DFT results

At the r²SCAN+rVV10 level, a lone Ti adatom on the bare (010) face of NiSi (space group No. 62 in the Pnma setting, b shortest) (remark: the thin slab distorts; the surface is metastable, as it has a lower form) shows a distance to the nearest Ni atom (at the easiest hop's saddle) of 2.28 Å, a height above the clean surface's outermost atom (at the easiest hop's saddle) of 0.31 Å, a Bader charge (at the easiest hop's saddle) of 1.30 e and a magnitude of its Hirshfeld spin moment (at the easiest hop's saddle) of 0.00 μB.

At the RPBE level, an Al monomer on Ni(100) shows a distance to the nearest Ni atom (at the easiest hop's saddle) of 2.32 Å, a height above the clean surface's outermost atom (at the easiest hop's saddle) of 1.90 Å, a Bader charge (at the easiest hop's saddle) of 0.85 e and a magnitude of its Hirshfeld spin moment (at the easiest hop's saddle) of 0.03 μB.